Calculated properties

r2SCAN+rVV10 run on Hg5MoSe2 (P-3m1) finished: total magnetic moment per atom = 0.00 μB/atom
r²SCAN run on ordered Rb0.5KLi0.5SO4 (P-3m1) (remark: without LO-TO splitting) finished: highest Γ-point phonon frequency = 1198 cm-1
PBEsol run on Ni3ZnCs2S4 (C222) finished: volume = 20.2 Å3/atom
r²SCAN run on CdMnCa2Sb2F2 (P-4m2) finished: mass density = 5.23 g/cm^3, energy relative to the most stable decomposition products = 65 meV per atom, energy of cohesion = 3.83 eV per atom